B2 CoAl [Pm-3m]; LDA; K_0: 208 GPa [lab value: bulk modulus 162 GPa (CsCl type)]
Al3P2As [I-4m2]; PBE; K_0: 76 GPa